Computed values

formula  space group  functional  remark  result  lab value
elpasolite Cs2NaScF6  -  r²SCAN  The zero-point shift is larger than 1.5 eV, far beyond any that we have tested, so it's doubtful  band gap's slope at 300 K (by thermal expansion) -0.11 meV/K; band gap's zero point shift (by thermal expansion) -8 meV; band gap's shift at 300 K (by thermal expansion) -26 meV  -
Ga2TeS2  #109  r²SCAN  -  band gap's slope at 300 K (by thermal expansion) 0.01 meV/K; band gap's zero point shift (by thermal expansion) 4 meV; band gap's shift at 300 K (by thermal expansion) 10 meV  -
ordered Ga1.5Al0.5O3  #2  r²SCAN  -  band gap's slope at 300 K (by thermal expansion) -0.16 meV/K; band gap's zero point shift (by thermal expansion) -70 meV; band gap's shift at 300 K (by thermal expansion) -93 meV  -
MgO  #225  r²SCAN  -  band gap's slope at 300 K -0.81 meV/K; band gap's zero point shift -686 meV; band gap's shift at 300 K -794 meV; band gap's change from 0 to 300 K -108 meV; mean electronic permittivity 3.00  electronic permittivity = 2.95 (table mostly at 300 K)
Al2BiSb  #122  r²SCAN  -  band gap's slope at 300 K -0.48 meV/K; band gap's zero point shift -67 meV; band gap's shift at 300 K -161 meV; band gap's change from 0 to 300 K -94 meV; mean electronic permittivity 12.00  -
AuGeAs  #5  r²SCAN  -  band gap's slope at 300 K (by vibrations at a fixed lattice) -0.28 meV/K; band gap's zero point shift (by vibrations at a fixed lattice) -28 meV; band gap's shift at 300 K (by vibrations at a fixed lattice) -93 meV  -
ordered Ga0.5Al0.5P  #160  r²SCAN  -  band gap's slope at 300 K (by thermal expansion) 0.01 meV/K; band gap's zero point shift (by thermal expansion) 6 meV; band gap's shift at 300 K (by thermal expansion) 7 meV  -
AgCd2GaSe2S2  #8  r²SCAN  -  band gap's slope at 300 K -0.23 meV/K; band gap's zero point shift -71 meV; band gap's shift at 300 K -112 meV; band gap's change from 0 to 300 K -41 meV; mean electronic permittivity 6.90  -
geikielite (MgTiO3)  -  r²SCAN  -  band gap's slope at 300 K -0.71 meV/K; band gap's zero point shift -813 meV; band gap's shift at 300 K -912 meV; band gap's change from 0 to 300 K -99 meV; mean electronic permittivity 4.40  -
ordered MgSe0.5S0.5  #166  r²SCAN  -  band gap's slope at 300 K -0.48 meV/K; band gap's zero point shift -177 meV; band gap's shift at 300 K -259 meV; band gap's change from 0 to 300 K -82 meV; mean electronic permittivity 5.30  -
wurtzite BP  -  r²SCAN  -  band gap's slope at 300 K (by vibrations at a fixed lattice) -0.11 meV/K; band gap's zero point shift (by vibrations at a fixed lattice) -104 meV; band gap's shift at 300 K (by vibrations at a fixed lattice) -117 meV  -
sanmartinite (ZnWO4)  -  r²SCAN  -  band gap's slope at 300 K (by vibrations at a fixed lattice) -0.47 meV/K; band gap's zero point shift (by vibrations at a fixed lattice) -408 meV; band gap's shift at 300 K (by vibrations at a fixed lattice) -487 meV  -
6H-ZnS  P63mc  r²SCAN  -  band gap's slope at 300 K (by thermal expansion) -0.09 meV/K; band gap's zero point shift (by thermal expansion) -25 meV; band gap's shift at 300 K (by thermal expansion) -38 meV  -
ordered Ga0.125Al0.875N  #8  r²SCAN  -  band gap's slope at 300 K (by thermal expansion) -0.10 meV/K; band gap's zero point shift (by thermal expansion) -76 meV; band gap's shift at 300 K (by thermal expansion) -87 meV  -
B1 ZnO  -  r²SCAN  -  band gap's slope at 300 K -0.63 meV/K; band gap's zero point shift -339 meV; band gap's shift at 300 K -436 meV; band gap's change from 0 to 300 K -97 meV; mean electronic permittivity 4.80  ZnO (wurtzite, P63mc): electronic permittivity = 3.75
scheelite-type BaWO4  -  r²SCAN  -  band gap's slope at 300 K -1.56 meV/K; band gap's zero point shift -658 meV; band gap's shift at 300 K -958 meV; band gap's change from 0 to 300 K -300 meV; mean electronic permittivity 3.30  -